Calculated properties

crystal; space group; system; theory; result
CuAuAl2Te4; I-4; at 2 GPa; HSE06 hybrid DFT; CBM effective mass 0.13 m_0
PdCu2Si; Amm2; -; PET-OMat-S (machine-learned potential); "G_Hill 47.69 GPa; Young's modulus E in the Hill approximation 128.9 GPa; energy difference ΔE with respect to the I4/mmm phase 11.88 meV per atom; Poisson's ratio (Voigt–Reuss–Hill average) 0.351; polycrystalline longitudinal sound velocity 4.998 km s⁻¹; polycrystalline shear wave velocity 2.393 km s⁻¹"